Simulation summary

Crystal	Space group	Case	Functional	Remark	Result
interstitial Sn in Si-rich a-SiN:H (13 at.% H)	-	charge +2, Fermi level at mid-gap, mean over cells' lowest sites	DD-PBE0 on r²SCAN geometries	not checked against measurements; the glass is a bond-switching model	solution energy (against a free Sn atom) 0.04 eV
indium zinc oxide (amorphous, 1 In per 1 Zn)	-	O atom (bonded to 3 In and 1 Zn; to 2 In and 1 Zn without the defect; 3.54 Å from the defect) at an O vacancy holding one H (charge -1; as H on metal; the missing O was bonded to 1 In and 3 Zn; nearest metals Zn at 2.2 Å, Zn at 2.2 Å, Zn at 2.2 Å, In at 2.3 Å and Zn at 2.7 Å)	LAK on r²SCAN geometries	such values missed their lab check; a learned potential made the glass; it may ionize in a larger cell; metals trap two of the electrons, and in HSE06 such forms are almost never as stable as charge +1	quadrupole coupling C_Q of ¹⁷O 2.37 MHz
Ga dangling bond (backed by three N) with added SH near the interface of Al2O3 on Al0.25Ga0.75N(0001)	-	0.8 Å into the Al0.25Ga0.75N from interface 1, the Ga face, (0001), of Al0.25Ga0.75N against Al2O3	hybrid DFT (HSE06)	one site in one model; the site was built around H, so may be tight; a lower structure may be missing; the passivant also bonds to other atoms; the passivant doesn't stay bonded at the defect; the defect moves or rebonds away from this site; a nearby site is lower; a lower state of another sort isn't counted; its depth differs with its charge; not checked against measurements	binding energy (positive if bound) relative to a free SH radical (charge +1 before and after) 0.14 eV
tetragonal SrTiO3	I4/mcm	Rh substituting for Ti, net spin 3 μB at charge +2 and 2 μB at charge +1	DFT (r2SCAN)	the carrier changes its orbital on the way; depends on the cell's size; may include a distortion of the host itself; such barriers missed their lab check, and real ones can be far lower	classical capture barrier from the configuration-coordinate curves (hole capture at charge +1) 0.05 eV
Cu	Fm-3m	Ar randomly substituted for Cu, 5.8 per 100 lattice sites, atoms at rest, averaged over directions	LDA + Kubo-Greenwood on PBEsol geometries	the lattice partly rebuilt itself on relaxing; a cell changed shape, which a film might not allow	residual resistivity 30.9 μΩ cm; residual resistivity per defect concentration 5.4 μΩ cm per % of sites
NO on mono-Cl-terminated Ge(100)-(2×1), both dimer atoms carrying one Cl each	-	coverage 0.78 per nm², reacted: its N on 2 Ge, inserted into a surface bond, and in the surface 1 Ge-Ge bond opened	RPBE-D3//r²SCAN+rVV10	not checked against measurements; other products may be lower	reactive adsorption energy from the gas (negative if exothermic) -0.14 eV
cluster of 5 Sn atoms on Ir(111)	-	unreacted with the surface	r²SCAN+rVV10	this method missed its lab check	energy of the heaped or upright form less the flat-lying form 2.03 eV
SiH2I2 adsorbed on bare bixbyite In2O3(111)	-	coverage 0.56 per nm², intact	r²SCAN+rVV10	at best metastable, as a reacted form is lower in r2SCAN+rVV10	shortest bond from adsorbate I to surface In 3.13 Å; shortest bond from adsorbate H to surface In 2.01 Å; shortest bond from adsorbate Si to surface O 1.71 Å; largest change in Si-H bond length on adsorption 0.160 Å; largest change in I-Si bond length on adsorption 0.103 Å